Q: What does transition-state theory on HSE06-D3(BJ)//r2SCAN+rVV10 give for the reaction [C2H3O2]* + RuCpEt(CO)2 → [C2H3O2]Ru(C5H5)Et(CO)* + CO (RuCpEt(CO)2 = dicarbonyl(cyclopentadienyl)(ethyl)ruthenium) at a full inhibitor layer of acetic acid (bound by AcOH + OH* → C2H3O2* + H2O; 0.7 per nm²) on SiOCH model surface of methylated a-SiO₂ (2.8 Si-CH₃/nm², 1.4 OH/nm²) (10 Pa gas pressure, 1.45 nm² cell) (remark: not checked against measurements; an unconfirmed saddle; one patch of a glass that a learned potential made; the slab may have a lower form; with estimated vibrations)?
A: The log10 of the site-normalised net rate (s⁻¹) at 150 °C, parallel reactions not considered is -24.4, the log10 of the site-normalised net rate (s⁻¹) at 250 °C, parallel reactions not considered is -20.1 and the log10 of the site-normalised net rate (s⁻¹) at 350 °C, parallel reactions not considered is -17.1.

Q: What does PBEsol ΔSCF on r2SCAN+rVV10 geometries give for an As atom (bonded to 3 Co of the surface) of reacted AsH3 (split into As (on Co) and 3 × H (on Co)) on clean Co(0001) surface (coverage 1.19 × 10¹⁴ cm⁻²) (remark: not checked against measurements; other products may be lower)?
A: The shift in As 3d5/2 core ionisation energy (binding energy plus adsorbate-free surface work function) relative to arsenic attached to 3 H in AsH₃ gas is -3.47 eV.